Computed values

At the r2SCAN+rVV10 level, rhombohedral Bi3Te2Se2 (R-3m, No. 166) shows a cell volume per atom of 32 Å3/atom.

At the r2SCAN+rVV10 level, MgIn2O4 (Imma) shows a calculated density of 6.07 g/cm³, a ΔE vs. competing phases of 38 meV per atom and an E_coh per atom of 4.82 eV per atom.

According to r2SCAN meta-GGA, tetragonal Ta7W5 (P4/mmm, No. 123) has a calculated density of 17.82 g/cm³, a ΔE vs. competing phases of 6 meV per atom, an E_coh per atom of 8.02 eV per atom and a total density of states (TDOS) at EF of 0.89 per eV per atom.

According to isotropic Eliashberg theory in r2SCAN, orthorhombic Ca3Pd4Ge4 (Immm, No. 71) (spin-orbit: if heavy) has a Tc (iso. Eliashberg, r2SCAN, incl. any SOC correction) of 0.1 K.

At the G0W0@r2SCAN (with r2SCAN's spin-orbit coupling added) level, tetragonal PbZrO4 (P-42_1m, No. 113) shows a calculated direct bandgap Eg,dir (G0W0 with SOC) of 2.59 eV and a calculated G₀W₀+SOC gap difference Eg(direct) − Eg(fundamental) of 0.03 eV.

At the r2SCAN meta-GGA level, triclinic BBr2F (P-1, No. 2) shows a magnetization M of 0.0 Bohr magnetons per atom.

At the r2SCAN meta-GGA level, monoclinic Fe3Al8 (C2/c, No. 15) shows an energy width of the hyperbolic regime of 0.00 eV, a C* (CIE L*C*h) of 2, a color coordinate L* of 75, an a* value of 2, a CIE b* of 0.0 and a minimum principal-axis plasma energy ħω_p,min of 1.25 eV.

At the r2SCAN+rVV10 level, the (0001) rhombohedral Sr3Sb2Te2S4 surface (R-3m, No. 166) shows a surface energy of 0.1 J/m2.

According to r2SCAN+rVV10, from the optical spectrum, trigonal Pd25Ge9 (P-3, No. 147) has a plasma frequency of the conduction electrons of 3.04 eV.

According to Boltzmann equation in r2SCAN, with Zn's mass set to 24.3, zinc telluride (temperature: 300, mass of: Zn, mass: 24.3) has a share of κ_lat due to interband phonon tunnelling at room temperature (r2SCAN, Boltzmann equation, mass substitution on one element) of 1.00 %, a four-phonon contribution to the total scattering rate of heat-carrying phonons at room temperature with one element's mass modified (BTE, r2SCAN) of 25.0 %, a mean free path Λ50 at which the normalized cumulative κ_lat reaches 0.5 (r²SCAN BTE, one element's mass modified, T = 300 K) of 161.1 nm, a BTE-calculated LTC along the a axis at room temperature using r2SCAN with one element assigned a different mass of 28.64 W/mK, a b-axis lattice thermal conductivity at room temperature (BTE, r2SCAN) with the atomic mass of one element changed of 28.64 W/mK and a lattice thermal conductivity along the c axis at room temperature (BTE, r2SCAN, one element's mass modified) of 28.64 W/mK.

According to r2SCAN meta-GGA, Ca2Rh3Au (R-3m) has a G-modulus of 53 GPa and a modulus of elasticity of 140 GPa.

At the r2SCAN, from the optical spectrum level, hexagonal HfBe2 (P6/mmm, No. 191) shows a plasma frequency of the conduction electrons of 5.55 eV.